{"formula": "CoAsS", "sg": "Pmn2₁, orthorhombic", "xc": "PBE", "formation energy with respect to competing phases [meV atom⁻¹]": -84, "total density of states (TDOS) at EF [per eV per atom]": 0.051}
{"formula": "MgZn2-type SmRu₂", "xc": "PBE", "K0 [GPa]": 160}
{"formula": "LiCuO", "sg": "P4₂/ncm, tetragonal", "xc": "r²SCAN+rVV10", "net magnetization [μB per atom]": 0.0}
{"formula": "LiNdS₂", "sg": "Cm, monoclinic", "xc": "HSE06", "remark": "4f levels left out", "calculated minimum direct energy gap [eV]": 1.01}